First-principles data

a-InGaZnO4 (cooling rate 270 K/ps), Zn atom (bonded to 4 O; 2.47 Å from the defect) at interstitial H (charge +1; as a hydroxyl; nearest metals Ga at 2.4 Å, Zn at 2.5 Å, Zn at 2.6 Å, In at 2.9 Å and Zn at 2.9 Å)
functional: r²SCAN
remark: such values missed their lab check; a learned potential made the glass; includes a lasting rearrangement of the glass
zinc-67 quadrupolar coupling C_Q: -16.9 MHz
quadrupolar asymmetry parameter ηQ: 0.45